First-principles data

an As vacancy near the interface of HfO2 on GaAs(110), 5.0 Å into the GaAs from interface 1, the upper (110) face of GaAs against HfO2, at a site bonded to 4 Ga by TASK (remark: one site in one model; one charge is only metastable; the same calculation in HSE06 missed its lab check) -> E(+3/+2) − E_V, with E_V of GaAs -0.12 eV, E(+3/+1) − E_V, with E_V of GaAs -0.33 eV, E(+2/+1) − E_V, with E_V of GaAs -0.54 eV
As dangling bond (backed by two Ga and one As) with added F near the interface of Al2O3 on As-terminated GaAs(001), in GaAs, 1.2 Å from the lower As-terminated GaAs(001)/Al₂O₃ interface (no. 2) by DFT-HSE06 (remark: one site in one model; one charge is only metastable; a lower structure may be missing; the passivant doesn't stay bonded at the defect; the defect moves or rebonds away from this site; its depth differs with its charge; this method missed its lab check) -> E(-1/-2) − E_V, with E_V of GaAs -0.17 eV